DFT results

r2SCAN+rVV10 gives Li2PuBr6 (lithium plutonium bromide) [P-31c, trigonal] an in-plane electron effective mass m*ab of 18 m₀.

r2SCAN+rVV10 predicts that Ba2SrS3 (barium strontium sulfide) [Immm, orthorhombic] has an electron effective mass along the a axis of 0.41 m₀, a me* along c of 0.43 m₀ and an electron m* (∥ b) of 0.50 m₀.

r2SCAN+rVV10 gives Cl2 Cs2 O1 Rb2 [I4/mmm, tetragonal] an in-plane electron effective mass m*ab of 0.44 m₀ and a me* along c of 0.54 m₀.

r2SCAN+rVV10 gives Cs3LaBi2S6 (cesium lanthanum bismuth sulfide) [C2/m, monoclinic] an electron effective mass at 7° from the a axis of 0.53 m₀, an electron m* (∥ b) of 0.64 m₀ and an electron effective mass at 7° from the normal to the ab plane of 3.8 m₀.

r2SCAN meta-GGA predicts that Ag2 As1 S4 Tl1 [I222, orthorhombic] has a me* along c of 0.68 m₀, an electron m* (∥ b) of 1.5 m₀ and an electron effective mass along the a axis of 2.0 m₀.

r2SCAN+U gives Cu2NiV3(PO4)6 [P1] a me* at 18° from b of 3.1 m₀ and an electron effective mass at 13° from [110] of 5.9 m₀.

r2SCAN meta-GGA gives BiInF4 (bismuth indium fluoride) [I41/amd, tetragonal] an in-plane electron effective mass m*ab of 0.67 m₀ and a me* along c of 0.63 m₀.

r2SCAN+U gives O5 P1 W1 [C2/c, monoclinic] a me* along c of 0.60 m₀, an electron effective mass perpendicular to the bc plane of 1.2 m₀ and an electron m* (∥ b) of 13 m₀.

r2SCAN meta-GGA gives K2Ni3Se4 (potassium nickel selenide) [Fmmm, orthorhombic] an electron effective mass along the a axis of 0.66 m₀, a me* along c of 0.90 m₀ and an electron m* (∥ b) of 1.7 m₀.

r2SCAN+rVV10 predicts that KAgHfCl6 (potassium silver hafnium chloride) [P-31c, trigonal] has an in-plane electron effective mass m*ab of 3.5 m₀.

r2SCAN+rVV10 gives Be1 Cl3 H4 N1 [P1, triclinic] a me* at 27° from b of 0.44 m₀, an electron effective mass at 9° from [01−1] of 0.46 m₀ and an electron eff. mass (11° off the (100) normal) of 0.52 m₀.

r2SCAN+rVV10 predicts that Rb2EuMgBi2 intermetallic [P-4m2, tetragonal] has an in-plane electron effective mass m*ab of 0.38 m₀ and a me* along c of 0.47 m₀.

r2SCAN+rVV10 predicts that V2Mo2O11 [R-3m] has an in-plane electron effective mass m*ab of 0.83 m₀ and a me* along c of 1.3 m₀.

r2SCAN+rVV10 gives LiC5H3O2N4·2H2O [P1, triclinic] an electron effective mass at 24° from the a axis of 1.3 m₀, an electron effective mass at 13° from [110] of 2.7 m₀ and an electron effective mass at 2° from the normal to the ab plane of 31 m₀.

r2SCAN meta-GGA predicts that Na3ZnH5 (sodium zinc hydride) [I4/mcm, tetragonal] has an in-plane electron effective mass m*ab of 1.2 m₀ and a me* along c of 0.57 m₀.

r2SCAN meta-GGA gives PbYbF6 [C2/m] an electron m* (∥ b) of 5.5 m₀, an electron effective mass at 6° from the a axis of 6.8 m₀ and an electron effective mass at 6° from the normal to the ab plane of 20 m₀.

r2SCAN meta-GGA gives CmCoH4 [Cmcm] a me* along c of 0.77 m₀, an electron m* (∥ b) of 1.4 m₀ and an electron effective mass along the a axis of 1.8 m₀.

r2SCAN meta-GGA predicts that TlNbWO6 [Imma] has an electron effective mass along the a axis of 0.78 m₀, a me* along c of 1.3 m₀ and an electron m* (∥ b) of 1.5 m₀.

r2SCAN+rVV10 gives RbMnPuSe3 (rubidium manganese plutonium selenide) [P21/m, monoclinic] an electron m* (∥ b) of 5.2 m₀.

r2SCAN+rVV10 gives C16H17ClO6 [C2] an electron m* (∥ b) of 3.3 m₀.

r2SCAN meta-GGA predicts that TlAgF2 (thallium silver fluoride) [Amm2, orthorhombic] has a me* along c of 0.26 m₀, an electron effective mass along the a axis of 0.68 m₀ and an electron m* (∥ b) of 0.73 m₀.

r2SCAN meta-GGA predicts that Al1 C2 N4 Na1 [Pbcn, orthorhombic] has an electron effective mass along the a axis of 0.36 m₀, an electron m* (∥ b) of 0.71 m₀ and a me* along c of 5.5 m₀.

r2SCAN meta-GGA gives BaY3F11 (barium yttrium fluoride) [P-1, triclinic] a me* along [111] of 4.9 m₀, an electron effective mass at 7° from [01−1] of 8.0 m₀ and an electron eff. mass (21° off the (100) normal) of 12 m₀.

r2SCAN meta-GGA gives Mg3CrTa3N8 [R-3m] an in-plane electron effective mass m*ab of 0.46 m₀ and a me* along c of 0.73 m₀.